formula & system & method & remark & calculated energy gap (at the transition state) [eV] \\
\hline
Pca2₁ ZrO$_{2}$ with 12.5% Y on cation sites and compensating vacancies on 3.12% of O sites, dopants filling adjacent cation planes perpendicular to the b axis in turn & free of stress, Zr$_{28}$Y$_{4}$O$_{62}$ per cell, coherent 180° polarization switching through the tetragonal (t) phase & HSE06 on r2SCAN+rVV10 geometries & the polar phase is strongly distorted; includes an atom's hop to another site & 5.4 \\